DFT results

Crystal & Space group & System & Functional & Remark & Result \\
\hline
Pb2Cu(BO3)2 & P2_1/c & - & r2SCAN+U & - & calculated bandgap 2.1 eV \\
Y4Ga2O & P2_1/m & - & DFT-r2SCAN & metallic, and in good metals electrons carry most of the heat & K/μ 2.02; v_l 4.56 km/s; transverse sound velocity 2.49 km/s; average sound velocity 2.78 km/s; Debye temperature (Θ_D) 285 K; κ_min 0.63 W/m-K \\
Zr3Bi2 & Pnma & - & r2SCAN+rVV10 & - & N(E_F) 0.54 per eV per atom \\
Na2PoO2(OH)4 & C2/c & - & r2SCAN+rVV10 & - & average electron effective mass 0.68 m_e \\
UHICl & R3m & - & DFT-HSE06 & - & calculated bandgap 2.3 eV \\
Y8MgC4 & C2/m & - & DFT-r2SCAN & - & elastic stiffness C11 138 GPa; elastic stiffness C12 35.0 GPa; elastic stiffness C13 22.4 GPa; elastic stiffness C22 141 GPa; elastic stiffness C23 44.3 GPa; elastic stiffness C33 124 GPa \\
FrRbSe2 & P-62m & - & r2SCAN+rVV10 & - & cell volume per atom 43 Å3/atom \\
Y6SnAs2S3 & C2/m & - & DFT-r2SCAN & - & number of 4d electrons per yttrium atom in filled states 2.0; number of 5s electrons per tin atom in filled states 1.3; occupied Sn 5s band centre relative to E_F -7.54 eV; number of 5p electrons per tin atom in filled states 3.2; occupied Sn 5p band centre relative to E_F -1.82 eV; number of 4s electrons per arsenic atom in filled states 1.5 \\
CrNpMoO6 & P-31c & - & r2SCAN+U & - & site-projected magnetic moment of Cr 2.39 μB; site-projected magnetic moment of Np 1.41 μB; site-projected magnetic moment of Mo 1.73 μB; site-projected magnetic moment of O -0.06 μB \\
WO(PO4) & C2/c & - & r2SCAN+U & - & electron DOS effective mass 1.7 m_e; N_c at 300 K 5.5e+19 per cm³; splitting between the lowest CB and the next like-spin CB 0.09 eV; effective mass of a hole (m*_h) 5.1 m_e; valence-band density-of-states effective mass 8.5 m_e; effective density of states in the valence band at 300 K 6.2e+20 per cm³ \\
La5BiSb4 & R-3m & - & r2SCAN+rVV10 & - & N(E_F) 0.076 per eV per atom \\
Ag5BiO4 & P2_1/c & - & DFT-HSE06 & - & calculated minimum direct band gap 2.62 eV; calculated E_g (with SOC) 2.43 eV; calculated SOC-corrected minimum direct gap 2.45 eV \\
YNiZn & Pnma & - & DFT-r2SCAN & - & avg. Bader vol. (Y) 15.6 Å^3; avg. Bader vol. (Ni) 19.5 Å^3; avg. Bader vol. (Zn) 17.6 Å^3 \\
SrFeTeO6 & C2 & - & r2SCAN+U & - & effective density of states in the valence band at 300 K 3.5e+20 per cm³; VB1–VB2 splitting in the spin channel of the VBM 0.95 eV; energy spacing ΔE between the α- and β-spin valence-band tops 0.89 eV \\
LaPt2Al3 & C2/m & - & DFT-r2SCAN & - & interband ε_2 at 3 eV 9.9; interband ε_2 at 5 eV 7.6 \\
ThP7 & P2_12_12_1 & - & DFT-r2SCAN & - & total DOS at the Fermi energy calculated with SOC 0.11 per eV per atom \\
Ca2NiPt2 & Immm & - & DFT-r2SCAN & - & ρλ along the worst axis 38.2 ×10⁻¹⁶ Ω m² \\
C6H9Cl3O & P21/c & - & r2SCAN+rVV10 & - & average electron effective mass 9.60 m_e \\
Li & Im-3m & - & DFT-r2SCAN & - & number of interstitial electrons per formula unit 0.83 \\
Y4Zn2GaAl & R-3m & - & DFT-r2SCAN & - & average Bader charge of Y 1.44 e; average Bader charge of Zn -1.20 e; average Bader charge of Ga -1.81 e; average Bader charge of Al -1.52 e \\
Cs2NaIrH6 & P-3m1 & - & DFT-r2SCAN & - & valence-band separation E_v1 − E_v2 0.00 eV \\
La4In2C & I4_1/amd & - & DFT-r2SCAN & - & abs. cross section per particle volume (small sphere in water, 400–700 nm) 18 μm²/μm³; abs. cross section per particle volume (small sphere in water, 700–1350 nm) 4.2 μm²/μm³ \\
Mg2Co3CrS8 & R-3m & - & DFT-r2SCAN & - & E_f -0.9 eV per atom \\
K2Na2NpO4 & C2/m & recoil-free γ-ray resonance absorption by neptunium-237 & DFT-r2SCAN & - & Np IS vs. NpAl2 -6 mm/s \\